rVV10 predicts that O substituting for S (next to 2 Mo and 1 W) in W2TiMoS8 (space group Pmm2) (1 in 32) has a mean density of states in a window of roughly ±0.4 eV centred on E_F of 0.298 states/eV per atom.
HSE06 hybrid DFT gives Nb3B2 (101) (space group No. 127) (d_slab = 8.7 Å) a work function of 3.74 eV. Experiment gives Nb3B2 (P4/mbm) a work function of 3.37 eV (298 K).
optB86b-vdW predicts that Ti4ZnAl11 (space group No. 99) has a mean density of states in a window of roughly ±0.4 eV centred on E_F of 0.371 states/eV per atom.
GGA-PBEsol gives the (001) surface of Ca4Ir (space group I41/amd) (4.0 Å film) a work function of 2.66 eV.
r2SCAN+D3(BJ)-ATM predicts that Sc substituting for La in SrLa2O4 (space group Fd-3m) (1 in 8) has an energy of substitution of -0.23 eV.
r2SCAN meta-GGA gives Pd3Cd4 (space group Immm) a cell parameter a of 3.092 angstrom, a lattice parameter b of 3.598 angstrom, a unit-cell parameter c of 22.11 angstrom, a density of 10.38 g/cm³, an average nearest-neighbour interatomic distance of 2.823 angstrom and a Pd–neighbour distance averaged over the 12 closest atoms of 2.929 angstrom.
vdW-DF2 predicts that Va_V⁰ in V2MoRu (space group No. 123) (32-atom simulation cell, with respect to the elemental phases) (remark: doubtful: it includes the strain energy of another functional's geometry) has an E_form of 1.77 eV.
r2SCAN+D4 gives Va_As⁰ (8-fold site) in BaSrZnAs2 (space group No. 36) (30-atom simulation cell, with respect to the elemental phases) (remark: doubtful: it includes the strain energy of another functional's geometry) an E_form of 3.48 eV.